Calculations on the gas-phase ZrH3Cl···BH3 adduct formed prior to ligand exchange to ZrH4 and BH2Cl (singlet spin state) with r2SCAN-D4//ωB97X-D3(BJ) (remark: not checked against measurements) yield a H_rel (298 K, separated reactants as zero) of -259.0 kJ mol⁻¹.